We ran transition-state theory on r2SCAN+rVV10 (no better than guessing on published processes) on the initial uptake of WF6 after the inhibitor (dimethylamino)trimethylsilane (100 Pa; a layer with a one-molecule gap in each cell wherever it stays) on bare TiN(100) versus amorphous SiO2 with 4.1 OH per nm² (precursor at 10 Pa) (remark: this method missed its lab check on sticking probabilities; first steps on ideal surfaces, not a film's selectivity; one patch of a glass that a learned potential made; the limits are for a further step that takes 1 s or no time; the slab has a lower form; this approach missed its lab check on selectivity) and found that its lower limit of log10 of the uptake rate on TiN(100) over that on SiO2 (250 °C) is 7.1 and its upper limit of log10 of the uptake rate on TiN(100) over that on SiO2 (250 °C) is 9.8.